DFT results

compound	space group	theory	Fermi-level density of states [per eV per atom]
Sc8Ni2Rh	C2/m	r2SCAN	0.82
orthorhombic Sc₂YSe₃	No. 71	r2SCAN	0.55